Fe3W(PO4)6 (R3)
functional: r2SCAN+U
W-site Vzz: 1.30 ×10²¹ V/m²
EFG asymmetry parameter η at the W site: 0.00

RbInCl2F2 (P4/mmm)
functional: r2SCAN+rVV10
F-site Vzz: 13.5 ×10²¹ V/m²
EFG asymmetry parameter η at the F site: 0.05

TlCdO(PO4) (C2/c)
functional: r2SCAN meta-GGA
Tl-site Vzz: -49.4 ×10²¹ V/m²
EFG asymmetry parameter η at the Tl site: 0.13
Cd-site Vzz: -19.5 ×10²¹ V/m²
EFG asymmetry parameter η at the Cd site: 0.62
P-site Vzz: 1.04 ×10²¹ V/m²
EFG asymmetry parameter η at the P site: 0.17

RbCaBrCl2 (P4mm)
functional: r2SCAN+rVV10
Cl-site Vzz: 2.95 ×10²¹ V/m²
EFG asymmetry parameter η at the Cl site: 0.15
magnitude of e²qQ/h at the Cl site: 5.82 MHz
max. NQR freq. (Cl): 2.92 MHz

NaBiWO4(SeO4) (I-4)
functional: r2SCAN meta-GGA
Na-site Vzz: 0.047 ×10²¹ V/m²
EFG asymmetry parameter η at the Na site: 0.00
magnitude of e²qQ/h at the Na site: 0.119 MHz
max. NQR freq. (Na): 0.060 MHz
Bi-site Vzz: -14.3 ×10²¹ V/m²
EFG asymmetry parameter η at the Bi site: 0.00

RbKAgBr3 (P21/m)
functional: r2SCAN+rVV10
Rb-site Vzz: 2.80 ×10²¹ V/m²
EFG asymmetry parameter η at the Rb site: 0.42
magnitude of e²qQ/h at the Rb site: 9.04 MHz
max. NQR freq. (Rb): 4.65 MHz
K-site Vzz: -0.42 ×10²¹ V/m²
EFG asymmetry parameter η at the K site: 0.61

Rb3(AsF6)Cl2 (C2/m)
functional: r2SCAN meta-GGA
As-site Vzz: 0.86 ×10²¹ V/m²
EFG asymmetry parameter η at the As site: 0.03
magnitude of e²qQ/h at the As site: 6.47 MHz
max. NQR freq. (As): 3.24 MHz
Cl-site Vzz: 1.87 ×10²¹ V/m²
EFG asymmetry parameter η at the Cl site: 0.21

Sc4SnGeC2 (P-6m2)
functional: r2SCAN meta-GGA
Sn-site Vzz: -37.9 ×10²¹ V/m²
EFG asymmetry parameter η at the Sn site: 0.00
Ge-site Vzz: -26.1 ×10²¹ V/m²
EFG asymmetry parameter η at the Ge site: 0.00
magnitude of e²qQ/h at the Ge site: 124 MHz
max. NQR freq. (Ge): 20.6 MHz

La2MgN (Imma)
functional: r2SCAN+rVV10
Mg-site Vzz: -0.32 ×10²¹ V/m²
EFG asymmetry parameter η at the Mg site: 0.30
magnitude of e²qQ/h at the Mg site: 1.56 MHz
max. NQR freq. (Mg): 0.460 MHz
N-site Vzz: -1.60 ×10²¹ V/m²
EFG asymmetry parameter η at the N site: 0.60

RhCu5 (C2/m)
functional: r2SCAN meta-GGA
Rh-site Vzz: -1.88 ×10²¹ V/m²
EFG asymmetry parameter η at the Rh site: 0.08

Tb5CuBi3 (P-62m)
functional: r2SCAN+rVV10
Cu-site Vzz: -5.38 ×10²¹ V/m²
EFG asymmetry parameter η at the Cu site: 0.06
magnitude of e²qQ/h at the Cu site: 28.6 MHz
max. NQR freq. (Cu): 14.3 MHz

ScHf2NbCo8 (R3m)
functional: r2SCAN meta-GGA
Sc-site Vzz: -0.17 ×10²¹ V/m²
EFG asymmetry parameter η at the Sc site: 0.01
magnitude of e²qQ/h at the Sc site: 0.914 MHz
max. NQR freq. (Sc): 0.196 MHz
Nb-site Vzz: 1.53 ×10²¹ V/m²
EFG asymmetry parameter η at the Nb site: 0.01

CsK2CuF6 (P21/c)
functional: r2SCAN meta-GGA
Cs-site Vzz: -11.5 ×10²¹ V/m²
EFG asymmetry parameter η at the Cs site: 0.96
magnitude of e²qQ/h at the Cs site: 0.958 MHz
max. NQR freq. (Cs): 0.185 MHz
K-site Vzz: 2.14 ×10²¹ V/m²
EFG asymmetry parameter η at the K site: 0.59

CH8BLiN2O (C2/c)
functional: r2SCAN+rVV10
O-site Vzz: 12.6 ×10²¹ V/m²
EFG asymmetry parameter η at the O site: 0.85
magnitude of e²qQ/h at the O site: 7.83 MHz
max. NQR freq. (O): 2.12 MHz

Zr3RhIr2Ga3 (P-62m)
functional: r2SCAN meta-GGA
Ga-site Vzz: 3.41 ×10²¹ V/m²
EFG asymmetry parameter η at the Ga site: 0.13
magnitude of e²qQ/h at the Ga site: 14.1 MHz
max. NQR freq. (Ga): 7.07 MHz

AgScSnSe4 (Imma)
functional: r2SCAN+rVV10
Ag-site Vzz: -0.74 ×10²¹ V/m²
EFG asymmetry parameter η at the Ag site: 0.63
Sc-site Vzz: 1.22 ×10²¹ V/m²
EFG asymmetry parameter η at the Sc site: 0.15
magnitude of e²qQ/h at the Sc site: 6.50 MHz
max. NQR freq. (Sc): 1.39 MHz